First-principles data

Compound  Space group  System  Theory  Lowest q = 0 optical phonon frequency ν_opt (minus sign if imaginary) [cm-1]
V₄NbMo  F4̄3m, cubic  -  PET-OMat-S (machine-learned potential)  192.4
Ni₂LaSrSb₂  P3̄m1, trigonal  -  SevenNet-l3i5 (machine-learned potential)  70.54
NaHgSbSe4  I-4  -  PBEsol  21.90
KSnSb  R3m  -  PBEsol  80.71
PtNiCl₆  R3̄, rhombohedral  -  HSE06  113.1
Cs2GeCl5Br  I4mm  -0.8% uniaxial strain along [110]  PET-OMat-S (machine-learned potential)  36.73
Sc2Zr2BiSb  I4mm  on the lattice of Sc2Ti2BiSb  PET-OMat-S (machine-learned potential)  78.88
PtLaSi  I4₁md, tetragonal  under biaxial strain of -1% in the (001) plane  r2SCAN  72.61
ZnPt₂ScLa  I4̄m2, tetragonal  -  SevenNet-0 (machine-learned potential)  57.19
ReTiMoS6  P3m1  -  r²SCAN+D3(BJ)  26.73
SnAg₂BaS₂Se₂  C2, monoclinic  under biaxial strain of +2% in the (001) plane  PBEsol  32.95
AlSeCl₇  P1, triclinic  under an applied pressure of 2 GPa  r²SCAN+D3(BJ)  54.33